DFT results

According to HSE06 ΔSCF, a Zr atom (bonded to 6 O at 1.94 to 2.37 Å; 2.1 Å from the defect's centre; 0.4 Å into the amorphous ZrO2 from the interface) at an O vacancy (charge +2; 0.5 Å into the amorphous Al2O3 from the interface) in a stack of bilayer of a-ZrO2 on top of a-Al2O3 (remark: atoms' shifts narrowly missed their lab check; one small model of the interface; includes a wider rearrangement of the stack; not converged with the cell's size) has a Zr 3d chemical shift from the average binding energy in the bulk-like region of the amorphous ZrO2 in the absence of the defect of 0.83 eV.